When the Nb(110)/wz-GaN(0001)/Nb(110) heterostructure under short-circuit conditions (N = 8 cation layers, bcc Nb electrodes in-plane strained to the film, one domain) is calculated with r2SCAN+rVV10 (remark: this method missed its lab check; an electrode reconstructed; an interface reacted; a band edge is near the Fermi level in r2SCAN+rVV10, so carriers may spill into the film; includes any change in the interface's bonding), the effective screening length is -0.026 Å.